Q: What does r2SCAN (our DFT code, on a learned potential's structure, mesh ang: 32) give for the (11-21) ruthenium grain boundary containing an interstitial oxygen impurity in cavity 1?
A: The segregation energy per defect is -0.77 eV.

Q: What does r2SCAN (CP2K, on a learned potential's structure, f shell: True, mesh ang: 28, transmission mesh ang: 130) give for a (11-23) grain boundary in Ru, second form, with S in hole 1?
A: The specific resistance is 0.693 fΩ m².

Task: estimate the HSE06+SOC result for substitutional As on Si site 4 of plane 3, with 4 Si nearest neighbors, in sample 15 of an amorphous Ti0.50Si0.50 contact to Si.
Answer: segregation energy relative to the bulk -0.64 eV and Φ_Bn shift -0.544 eV

Task: estimate the HSE06+SOC result for sample 1 of silicon contacted by amorphous Ti0.50Si0.50 with the Si atom at site 4 of plane 1 (adjacent to 4 Ti and 3 Si) replaced by Sb.
Answer: segregation energy relative to the bulk -1.16 eV and Φ_Bn shift 0.051 eV